First-principles data

Mo(110)-(2×1) with 0.5 ML of O in threefold hollow sites, surface Mo atom (bonded to H, O and 10 Mo, and to O of the adsorbate; 1.1 Å below the adsorbate-free surface's top heavy atom) beside reacted CF3COOH (split into C2F3O2 (on Mo) and H (on Mo)), surface coverage 0.89 nm⁻² | RPBE ΔSCF on r2SCAN+rVV10 geometries (remark: its lab check passed, but had no case like this; other products may be lower) | core-level Mo 3d5/2 binding energy (from the Fermi level, calibrated to one measured line) 228.17 eV | core-level Mo 3d5/2 binding-energy shift (relative to the substrate's own line) 0.28 eV
monoclinic HfO2(010) between Mo(110) electrodes with 5.6 more O per nm², Mo atom (bonded to 10 Mo at 2.57 to 3.19 Å and 1 Hf at 3.52 Å; in the electrode's outer plane) in a stack | r2SCAN ΔSCF (remark: atoms' shifts narrowly missed their lab check; one small model of the interface) | core-level Mo 3d5/2 binding energy (from the Fermi level, calibrated to one measured line) 227.77 eV | core-level Mo 3d binding-energy shift (relative to the mean line inside the electrode) -0.37 eV
adsorbate-free W(110), Mo atom (in F4Mo; bonded to 4 F, and to W of the surface) of reacted MoF6 (split into F4Mo (on W) and 2 × F (on W)), surface coverage 0.88 nm⁻² | r2SCAN ΔSCF on r2SCAN+rVV10 geometries (remark: its lab check passed, but had no case like this; its calibration, in a metal, may not carry over; other products may be lower; less sure for a transition metal in a compound) | core-level Mo 3d5/2 binding energy (from the Fermi level, calibrated to one measured line) 228.73 eV
bare β-Mo2N(001), surface Mo atom (bonded to 2 N; 0.4 Å below the surface's top heavy atom; one of 8 alike) | PBEsol ΔSCF on r2SCAN+rVV10 geometries (remark: its lab check passed, but had no case like this; its calibration, in a metal, may not carry over) | core-level Mo 3d5/2 binding energy (from the Fermi level, calibrated to one measured line) 228.05 eV